Simulation summary

Task: estimate the r2SCAN+rVV10//rev-vdW-DF2 result for SiH3OC(CF3)(CHC(CF3)(O)) on the (100) surface of rhodium (remark: the same calculation in rev-vdW-DF2 missed its lab check; some starts fell apart, so it may be short-lived).
Answer: energy of adsorption (negative = exothermic) -3.39 eV and E_f vs. H2O(g), CH4(g), SiH4(g), HF(g) and H2(g) 6.92 eV

Q: What does RPBE//rev-vdW-DF2 give for Ru(Me-amd)2(CO)2 adsorbed on Ru(10-15) precovered with 5.9 Al per nm² (1.69 nm² cell, Me-amd: N,N'-dimethylacetamidinate) (remark: the same calculation in rev-vdW-DF2 missed its lab check on clean surfaces)?
A: The energy of adsorption (negative = exothermic) is -1.04 eV.